compound	case	method	remark	E_q − ½(E_(q−1) + E_(q+1)) (> 0: charge state q never stable) [eV]
amorphous InGaZnO4 (cooled at 270 K/ps)	O vacancy holding one H (charge 0; as H on metal; the missing O was bonded to 2 In and 2 Zn; nearest metals Zn at 1.7 Å, Zn at 1.7 Å, In at 2.7 Å, Ga at 3.0 Å and In at 3.2 Å)	DFT-HSE06	not checked against measurements; a learned potential made the glass; the structure isn't a minimum in HSE06; it may ionize in a larger cell	1.55